First-principles data

Formula  Space group  Case  Theory  Remark  Result
ordered Ga0.8Al0.2P (100) surface  Imm2  t_film = 5.8 Å  DFT-PBE  -  surface formation energy 0.84 J m-2
As3 B1 Ga1 In1  P3m1  neutral vacancy on the indium sublattice, 24 atoms per supercell  DFT-PBEsol  doubtful  DOS near EF (about ±0.4 eV) 0.271 states/eV per atom
Al1 Br4 Cl2 Cs2 In1 (100) surface  I4/mmm  t_film = 15.8 Å  MACE-MPA-0 (machine-learned potential)  doubtful: the cells may differ in a second way, such as a distortion that only some of them made, so their differences needn't come from the stated change  surface formation energy -0.01 J m-2
ordered W0.6Mo0.4 (010) surface  Fmmm  t_film = 9.0 Å  DFT-PBE  -  DOS near EF (about ±0.2 eV) 0.848 states/eV per atom
β-LiAlH4  -  neutral aluminum on the lithium site, 60 atoms per supercell  HSE06@PBE  -  computed largest energy gap near the Fermi level 2.900 eV; computed occupied-unoccupied gap 1.596 eV
Br1 Cl2 P3 Zn6  P31m  -  r2SCAN+D4+SOC  -  average volume per atom 22.6 Å³/atom
F6 Li1 Na5  P-3m1  neutral vacancy on the fluorine sublattice (site 2 of 3), 36 atoms per supercell  vdW-DF-cx  -  maximum atom-resolved spin moment 0.142 Bohr magnetons
face-centered cubic Rh (111) surface  -  t_film = 10.9 Å  DFT-PBEsol  -  average nearest-neighbor distance ⟨dNN⟩ 2.649 angstrom; film thickness (nucleus to nucleus) 8.650 angstrom; smallest interatomic separation 2.643 angstrom